beta-Ga2O3, Ar at an interstitial site (Ar_i); r2SCAN; shortest Ar–O bond length, q = 0: 2.31 Å